Simulation summary

At the r²SCAN level, hexagonal Sc$_4$SbS$_3$ (space group P6$_3$/mmc) shows a v$_F$ (rms) of 3.94 10⁵ m/s, a plasma frequency along the a axis of 4.04 eV, a b-axis plasma frequency of 4.04 eV and a plasma frequency ω$_p$ along c of 1.63 eV.

At the r²SCAN level, Sr4MgIn3 (space group R-3m) shows a v$_F$ (rms) of 6.46 10⁵ m/s, a plasma frequency along the a axis of 3.91 eV, a b-axis plasma frequency of 3.91 eV and a plasma frequency ω$_p$ along c of 3.96 eV.

At the r²SCAN level, orthorhombic Ir$_2$InB$_2$ (space group Cmmm) shows a v$_F$ (rms) of 7.63 10⁵ m/s, a plasma frequency along the a axis of 6.91 eV, a b-axis plasma frequency of 4.60 eV and a plasma frequency ω$_p$ along c of 5.40 eV.

According to r²SCAN, Ca2CoIn8 (space group P4/mmm) has a v$_F$ (rms) of 5.63 10⁵ m/s, a plasma frequency along the a axis of 4.03 eV, a b-axis plasma frequency of 4.03 eV and a plasma frequency ω$_p$ along c of 2.53 eV.

At the r²SCAN level, orthorhombic Sc$_3$TaN$_4$ (space group Cmmm) shows a v$_F$ (rms) of 7.61 10⁵ m/s, a plasma frequency along the a axis of 5.15 eV, a b-axis plasma frequency of 5.81 eV and a plasma frequency ω$_p$ along c of 5.57 eV.

According to r²SCAN, cubic MoZn$_3$ (space group Pm$\bar{3}$m) has a v$_F$ (rms) of 6.18 10⁵ m/s, a plasma frequency along the a axis of 4.01 eV, a b-axis plasma frequency of 4.01 eV and a plasma frequency ω$_p$ along c of 4.01 eV.

At the r²SCAN level, monoclinic Ag$_6$Au$_3$In (space group P2$_1$/m) shows a v$_F$ (rms) of 10.46 10⁵ m/s, a plasma frequency along the a axis of 5.98 eV, a b-axis plasma frequency of 6.71 eV and a plasma frequency ω$_p$ along c of 6.47 eV.

According to r²SCAN, cubic MgIrSb (space group F$\bar{4}$3m) has a v$_F$ (rms) of 7.64 10⁵ m/s, a plasma frequency along the a axis of 6.56 eV, a b-axis plasma frequency of 6.56 eV and a plasma frequency ω$_p$ along c of 6.56 eV.

According to r²SCAN, orthorhombic Sc$_3$RuC$_4$ (space group Immm) has a v$_F$ (rms) of 3.38 10⁵ m/s, a plasma frequency along the a axis of 2.88 eV, a b-axis plasma frequency of 3.62 eV and a plasma frequency ω$_p$ along c of 1.70 eV.

At the r²SCAN level, monoclinic LiMg$_3$Ga$_3$ (space group C2/m) shows a v$_F$ (rms) of 8.63 10⁵ m/s, a plasma frequency along the a axis of 4.14 eV, a b-axis plasma frequency of 5.53 eV and a plasma frequency ω$_p$ along c of 4.89 eV.

According to r²SCAN, B2 IrAl has a v$_F$ (rms) of 7.38 10⁵ m/s, a plasma frequency along the a axis of 4.38 eV, a b-axis plasma frequency of 4.38 eV and a plasma frequency ω$_p$ along c of 4.38 eV.

At the r²SCAN level, orthorhombic V$_4$SiN$_3$ (space group Cmcm) shows a v$_F$ (rms) of 1.70 10⁵ m/s, a plasma frequency along the a axis of 2.31 eV, a b-axis plasma frequency of 1.68 eV and a plasma frequency ω$_p$ along c of 2.08 eV.